DFT results

Q: What does LAK + Boltzmann transport with a constant mean free path give for Li7Pb2 (#164) (r2SCAN lattice parameters and atomic positions) (remark: the same calculation in r2SCAN missed its lab check; so anisotropic that a polycrystal's value can lie far from the mean)?
A: The apparent carrier conc. n_Hall at 295 K (from magnitude of avg. RH) is 0.743 ×10²² cm⁻³ and the Hall mobility per nanometre of carrier mean free path (T = 295 K) is 3.53 cm2/V·s.

Task: estimate the PBEsol + Boltzmann transport with a constant mean free path result for D019 La3Al (r2SCAN lattice parameters and atomic positions) (remark: the same calculation in r2SCAN missed its lab check).
Answer: apparent carrier conc. n_Hall at 295 K (from magnitude of avg. RH) 4.22 ×10²² cm⁻³ and Hall mobility per nanometre of carrier mean free path (T = 295 K) 0.992 cm2/V·s